DFT results

An O atom (bonded to 1 In, 1 Ga and 1 Zn; 2.66 Å from the defect) at an O vacancy (charge 0; the missing O was bonded to 2 In and 2 Zn; nearest metals Zn at 1.7 Å, In at 1.9 Å, In at 2.1 Å, Zn at 2.6 Å and Zn at 3.2 Å) in amorphous InGaZnO₄ quenched at 270 K/ps was studied in r²SCAN (remark: such values missed their lab check; a learned potential made the glass), where its nuclear quadrupole coupling constant C_Q of ¹⁷O equals 5.34 MHz and its ηQ equals 0.56.